La6GeSe2S3 [C2/m]; r2SCAN+rVV10; D(EF) 0.39 per eV per atom
IrCoSrO6 [P312]; r2SCAN+U; maximum ρλ over the transport axes 642 ×10⁻¹⁶ Ω m²